Calculated properties

| crystal | space group | theory | computed electronic band gap [eV] |
|---|---|---|---|
| orthorhombic Sr<sub>3</sub>MnBr<sub>8</sub> | #21 | HSE06 | 4.9 |